Ta (elemental tantalum) (Im-3m, cubic), interstitial beryllium (Be_i) diffusion | RPBE on r²SCAN geometries (remark: the same calculation in r2SCAN missed its lab check) | energy of the highest saddle above the substitutional guest: 1.71 eV
Nb (columbium) (Im-3m, cubic), interstitial lithium (Li_i) diffusion | optB86b-vdW on r²SCAN geometries (remark: the same calculation in r2SCAN missed its lab check) | energy of the highest saddle above the substitutional guest: 2.17 eV
Hf (hafnium metal) (P6_3/mmc, hexagonal), interstitial nickel (Ni_i) diffusion | DFT-r2SCAN (remark: this method missed its lab check; a lower path may be missing) | energy of the highest saddle above the substitutional guest: 0.82 eV